Crystal; Space group; System; Theory; Remark; Result
wurtzite BeO; P6_3mc, no. 186; B_Be, charge -1, atom: Be with 4 O at 1.64 to 1.94 Å, 1 B at 1.84 Å and 1 Be at 2.10 Å, 1.8 Å from the defect; HSE06 ΔSCF on r2SCAN geometries; such values missed their lab check, which had only other elements; Be 1s core-electron binding energy shift (ΔCEBE) relative to the pristine lattice -1.33 eV
wurtzite AlN; P63mc; Be on Al's site next to S on N's site, charge 0, atom: Be with 3 N at 1.76 to 1.77 Å and 1 S at 2.12 Å, part of the defect; r2SCAN ΔSCF; such values missed their lab check, which had only other elements; Be 1s core-level shift with respect to Be_Al in the -1 charge state 0.42 eV
cubic diamond (C); -; Be_C–O_C center, charge 0, atom: Be with 3 C at 1.63 Å and 1 O at 1.68 Å, part of the defect; r2SCAN ΔSCF; "such values missed their lab check, which had only other elements; one k-point can split like atoms by about 0.3 eV"; Be 1s core-level shift with respect to Be_C in the -2 charge state 3.50 eV